vanadium tantalum oxide VTaO4 in P2_1/c by GGA-PBEsol => longitudinal wave velocity of the polycrystalline aggregate 7.054 km/s, v_t (polycrystal) 3.757 km/s, Θ_D (elastic) 564.2 K
Rh8Cu in I4/mmm, (110) surface, 22.6 Å film by r²SCAN => workfunction 5.12 eV